Simulation summary

Within PBEsol, HgSbS2 (space group R-3m) (on the lattice of AuSbS2) is found to have a density of states within about 0.2 eV of the Fermi level of 0.433 states/eV per atom and a mean Fermi velocity of 7.020 10⁵ m/s.

Within PBEsol, Pb6C5Ge (space group Pmm2) is found to have a formation energy of 1.30 eV/atom.

Within PBE, MnCo6 (space group Cmcm) (remark: doubtful) is found to have a density of states within about 0.4 eV of the Fermi level of 1.339 states/eV per atom, a spin polarisation near the Fermi level of -27.48 % and a largest spin moment on one atom of 1.440 μB.

AuZnH2 (space group P4/mmm) was studied in PBEsol, where its volume equals 11.8 Å³/atom.

BiNbC₂ (space group P6₃mc) (at 0.5 GPa) was studied in PBE+D3(BJ), where its change in volume equals -0.988 %.

TiGe₂O₆ (space group C222) was studied in HSEsol, where its calculated band gap equals 5.53 eV.

InScAlN3 (space group P3m1) was studied in PET-MAD-S 1.6 (machine-learned potential), where its shear modulus (Hill average) equals 62.68 GPa, its Young's modulus (Hill average) equals 165.9 GPa, its elastic constant C11 equals 245.5 GPa, its elastic constant C12 equals 109.7 GPa, its elastic constant C13 equals 113.3 GPa and its elastic constant C33 equals 244.9 GPa.

Within PBE, BiSbTe₃ (space group Cc) is found to have a shortest distance from Bi to its first shell of neighbours of 3.010 Å and a longest distance from Bi to its first shell of neighbours of 3.784 Å.

Within MACE-MPA-0 (machine-learned potential), RbScOSe (space group Pmm2) (remark: doubtful: it relaxed to a cell whose proportions differ from the given one's by over 8%) is found to have a volume of 27.3 Å³/atom.

ordered AlP₀.₇₅As₀.₂₅ (space group Cm) was studied in RPBE, where its calculated smallest direct gap equals 1.843 eV.

Within PBEsol, Co₄HfZrSi₄ (space group C2/m) is found to have a lattice constant a of 10.24 Å, a lattice constant b of 3.696 Å, a lattice constant c of 7.393 Å, a density of 7.858 g/cm³, a mean distance to the nearest neighbour of 2.342 Å and a β of the conventional cell of 111.2 °.

FePtNi₂ (space group Pmmm) was studied in SevenNet-l3i5 (machine-learned potential), where its formation energy equals -0.10 eV/atom.